Calculations on the reaction CoCl* → Co* + Cl* on Si-terminated CoSi2(111) precovered with 2.7 Co per nm² (in-plane cell area 1.12 nm²) with rev-vdW-DF2 (remark: the program warned about an electronic state) yield a Co–Cl distance in the transition state, breaking bond of 3.35 Å, a magnitude of the TS imaginary frequency with the slab atoms held fixed of 38 cm^-1, a net Bader charge of the adsorbate at the transition state of -0.71 e and a ZPVE correction to the forward barrier height of 0.00 eV.